Calculated properties

Crystal, Space group, Method, Remark, ΔEf [eV per atom]
AuGaS2, P3m1, SevenNet-0 (machine-learned potential), doubtful: it includes the strain energy of another functional's geometry, -0.2
TiSiC2, P3m1, r2SCAN, -, -0.3
Ge2SSe, Pm, PBEsol, doubtful: it includes the strain energy of another functional's geometry, -0.3
LiMnAs, P4/nmm, PBE, doubtful: it includes the strain energy of another functional's geometry, -0.5